Calculated properties

SevenNet-0 (machine-learned potential) gives Ba4MgCdSn2 in R-3m a volume per atom of 39.0 Å³ per atom. DFT (PBEsol) gives Ba<sub>2</sub>CuSe<sub>3</sub> in No. 174 a volume per atom of 38.5 Å³ per atom.